Formula	Space group	Case	Functional	Remark	Result
Pr$_{4}$Ga$_{2}$O$_{9}$	P2$_{1}$/c	Pr-site Er, 4e (0.47, 0.59, 0.19)	r²SCAN with HSE06 band edges	4f levels left out	transition level above valence band (+1/0) 0.91 eV; transition level below conduction band (+1/0) 4.24 eV
Sr2V2O7	C2/m	W on V's site	HSE	-	transition level above valence band (+1/0) 3.59 eV; transition level below conduction band (+1/0) 1.31 eV
La(CN$_{2}$)Cl	P2$_{1}$/m	La interstitial	DD-RSH-CAM	-	transition level above valence band (+3/+2) 3.50 eV; transition level below conduction band (+3/+2) 2.06 eV
MgP2O6	C2/c	F on O's site, site 8f at 0.03 0.38 0.4	DD-RSH-CAM	-	transition level above valence band (+1/-1) 7.19 eV; transition level below conduction band (+1/-1) 3.51 eV